Compound & Symmetry & System & Theory & Remark & Result \\
\hline
tetragonal Ca5Hg3 & I4/mcm & r2SCAN-optimized geometry & r²SCAN + SOC & - & ballistic conductance per area (across the (001) plane) 0.232 ×10¹⁵ S/m²; ballistic conductance per area (across the (100) plane) 0.216 ×10¹⁵ S/m²; ballistic conductance per area (across the (110) plane) 0.229 ×10¹⁵ S/m²; ballistic conductance per area (across the (101) plane) 0.235 ×10¹⁵ S/m²; ballistic conductance per area (across the (111) plane) 0.238 ×10¹⁵ S/m² \\
C2* → 2 C* on the Co/Si-terminated CoSi2(110) surface & - & - & harmonic transition-state theory on RPBE//rev-vdW-DF2 & the surface itself rearranges & log10 of the forward rate constant in s⁻¹ (200 °C) -4.5; log10 of the forward rate constant in s⁻¹ (300 °C) -1.5; log10 of the forward rate constant in s⁻¹ (400 °C) 0.7; log10 of the backward rate constant in s⁻¹ (300 °C, per site at unit coverages) 3.6 \\
Mo(CO)6 adsorbed on Si(111)-(1×1)-H with monolayer H termination of the top Si atoms & - & adsorbed without dissociation, 0.87/nm² & r²SCAN+rVV10 & not checked against measurements & adsorption energy (negative if bound) -0.28 eV \\
O-covered Ir(111) (0.25 ML, fcc sites, 2×2) & - & surface Ir atom (bonded to 9 Ir, and to N of the adsorbate; 1.3 Å below the adsorbate-free surface's top heavy atom) beside intact adsorbed pyrrole, surface concentration Γ = 0.98 nm⁻² & RPBE ΔSCF on r²SCAN+rVV10 geometries & its lab check passed, but had no case like this; a bond of the surface opens & core-level Ir 4f7/2 binding energy (from the Fermi level, calibrated to one measured line) 60.83 eV; core-level Ir 4f7/2 binding-energy shift (relative to the substrate's own line) 0.02 eV \\
γ-TiAl & P4/mmm & (110) top surface, current in that plane and perpendicular to [1-10], single crystal with fully diffuse surfaces & r²SCAN + a Boltzmann size-effect model & not checked against measurements; its bulk resistivity comes from a calculation that missed its lab check & square-wire resistivity at 295 K (5 nm wide) 43.9 μΩ cm; square-wire resistivity at 295 K (10 nm wide) 34.0 μΩ cm; square-wire resistivity at 295 K (20 nm wide) 28.9 μΩ cm \\
aqueous [SbCl3(OH)2]²⁻ & - & distorted square pyramidal, singlet & B3LYP-D4/C-PCM with no outer waters & - & highest harmonic wavenumber 3752 cm-1 \\
amorphous In-Ga-Zn-O (In:Ga:Zn = 2:1:1) & - & In atom (neighbours O at 2.05, 2.05, 2.15, 2.16 and 2.29 Å; nearest metal Zn at 2.98 Å; 5.14 Å from the defect) at an O vacancy (charge +1; the missing O was bonded to 2 In and 1 Ga; nearest metals Ga at 1.8 Å, In at 2.1 Å, In at 2.4 Å, In at 2.8 Å and Ga at 3.4 Å) & DFT-r2SCAN & not checked against measurements; a learned potential made the glass; this method's Ga and In couplings were 30 to 70% too small in two measured radicals; the isotropic part lacks core polarization; this form is never the stable one in HSE06 & isotropic ¹¹⁵In hyperfine coupling 77.9 MHz; principal ¹¹⁵In hyperfine value (smallest in size) 75.7 MHz; principal ¹¹⁵In hyperfine value (middle in size) 75.8 MHz; principal ¹¹⁵In hyperfine value (largest in size) 82.4 MHz \\
layered hexagonal (held flat) GaN with Zn on 8.33% of the cation sites and Zr on 8.33% of the cation sites & - & stress-free, one quasi-random Ga40Zn4Zr4N48 cell & DFT (LDA) & not checked against measurements & lattice constant a 3.320 Å; lattice constant c 4.684 Å \\
amorphous Al2O3 bearing 7.2 OH per nm², with adsorbed AsH3 & - & adsorbed without dissociation, 0.90/nm² & rev-vdW-DF2//r²SCAN+rVV10 & not checked against measurements; one small patch, and a learned potential made the glass; the surface is metastable, as it has a lower form & adsorption energy (negative if bound) -0.34 eV \\
amorphous In-Ga-Zn oxide (In:Ga:Zn = 5:1:6) & - & Zn atom (bonded to 4 O; 2.40 Å from the defect) at an O vacancy (charge 0; the missing O was bonded to 2 In and 2 Zn; nearest metals Zn at 1.7 Å, In at 1.8 Å, In at 2.0 Å, Zn at 2.4 Å and Zn at 3.1 Å) & DFT-r2SCAN & not checked against measurements; a learned potential made the glass; with the core hole its sign may differ & initial-state Zn 1s binding-energy shift (relative to its element's mean in the defect-free film) 0.52 eV; initial-state Zn 1s binding-energy shift (relative to the same atom without the defect) 0.46 eV \\
bulk ZnO (P63mc) in which zirconium occupies 6.25% of the zinc positions (impurity density 2.6×10²¹ cm⁻³) & - & neutral dopants on a regular lattice, r2SCAN cell of the dopant-free crystal & DFT-r2SCAN & the same calculation in HSE06 missed its lab check & change from spin-orbit coupling in the optical effective mass (undoped host with as many electrons in rigid bands) 0.0 % \\
amorphous HfO2 with 6.7 OH per nm² & - & reaction [C4H10O3P]H* + HfCl4 → [C4H10O3P]HfCl3* + HCl at a full inhibitor layer of butylphosphonic acid (bound by BuPO3H2 + OH* → PC4H10O3* + H2O; 3.3 per nm²), 1.19 nm² cell, gas at 10 Pa & transition-state theory on HSE06-D3(BJ)//r²SCAN+rVV10 & not checked against measurements; an unconfirmed saddle; one patch of a glass that a learned potential made; the separated products may be too high; with estimated vibrations & log10 of the net rate per site in s⁻¹, ignoring competing reactions (150 °C) 4.2; log10 of the net rate per site in s⁻¹, ignoring competing reactions (250 °C) 4.1; log10 of the net rate per site in s⁻¹, ignoring competing reactions (350 °C) 4.1 \\